{"compound": "Sc2Ni3Ge4", "space_group": "Cmce", "method": "r2SCAN meta-GGA", "E_form [eV atom⁻¹]": -0.6}
{"compound": "CsLuCdTe3", "space_group": "Cmcm", "method": "r²SCAN+rVV10", "E_form [eV atom⁻¹]": -1.2}
{"compound": "Al1 N4 Ti3", "space_group": "Pm3̄m", "method": "r²SCAN+rVV10", "E_form [eV atom⁻¹]": -1.8}
{"compound": "Ag1 Te2 Tm1", "space_group": "P3m1", "method": "r²SCAN+rVV10", "E_form [eV atom⁻¹]": -1.0}
{"compound": "MgZnTeSe", "space_group": "R3m", "method": "r²SCAN+rVV10", "E_form [eV atom⁻¹]": -1.0}
{"compound": "Ba2Cu2Ga", "space_group": "R-3m", "method": "r2SCAN meta-GGA", "E_form [eV atom⁻¹]": -0.2}
{"compound": "Pd1 Ti1 Zr1", "space_group": "P4/nmm", "method": "r2SCAN meta-GGA", "E_form [eV atom⁻¹]": -0.5}
{"compound": "Ag2 Cd1 Ge1 S2 Te2", "space_group": "C2", "method": "r²SCAN+rVV10", "E_form [eV atom⁻¹]": -0.3}
{"compound": "monoclinic HfO₂", "space_group": "P2₁/c", "system": "NSP calculation", "method": "r2SCAN meta-GGA", "E_form [eV atom⁻¹]": -3.8, "experiment": "HfO2 (monoclinic, P21/c): formation enthalpy -1113 kJ/mol (298 K)"}
{"compound": "MnFe6Si", "space_group": "Cmmm", "method": "r2SCAN meta-GGA", "E_form [eV atom⁻¹]": -0.1}
{"compound": "BaSrZr2O6", "space_group": "Imm2", "method": "r2SCAN meta-GGA", "E_form [eV atom⁻¹]": -3.6}
{"compound": "Ir1 Ta1 Zn1", "space_group": "Cmcm", "method": "r2SCAN meta-GGA", "E_form [eV atom⁻¹]": -0.3}
{"compound": "K2 O3 Zr1", "space_group": "Pnma", "method": "r²SCAN+rVV10", "E_form [eV atom⁻¹]": -2.7}
{"compound": "Co1 Mn3 Si4", "space_group": "R3", "method": "r2SCAN meta-GGA", "E_form [eV atom⁻¹]": -0.3}
{"compound": "In6 Sc5", "space_group": "P4/mmm", "method": "DFT (PBEsol)", "E_form [eV atom⁻¹]": -0.4}
{"compound": "pyrochlore Ca₂Sb₂O₇", "method": "r2SCAN meta-GGA", "E_form [eV atom⁻¹]": -2.3}
{"compound": "β-LiAsSe₂", "method": "r²SCAN+rVV10", "E_form [eV atom⁻¹]": -0.6}
{"compound": "GaCr4Se8", "space_group": "F-43m", "method": "r2SCAN meta-GGA", "E_form [eV atom⁻¹]": -0.8}
{"compound": "scheelite-type CaMoO4", "space_group": "I41/a", "method": "r²SCAN+rVV10", "E_form [eV atom⁻¹]": -2.8, "experiment": "formation enthalpy -1541.4 kJ/mol (single crystal, 298 K)"}
{"compound": "Al1 Be3 Ni4", "space_group": "P4/mmm", "method": "r²SCAN+rVV10", "E_form [eV atom⁻¹]": -0.5}
{"compound": "O3 Sc1 Y1", "space_group": "Pnma", "method": "r2SCAN meta-GGA", "E_form [eV atom⁻¹]": -3.9}
{"compound": "Ag3 O12 V4", "space_group": "P2/c", "method": "r²SCAN+U", "E_form [eV atom⁻¹]": -1.8}
{"compound": "Ni1 P4 Si3", "space_group": "I4̄2m", "method": "r²SCAN+rVV10", "E_form [eV atom⁻¹]": -0.3}
{"compound": "Mg24 Mo1 Te32 Zn7", "space_group": "P4̄2m", "method": "r²SCAN+rVV10", "E_form [eV atom⁻¹]": -0.8}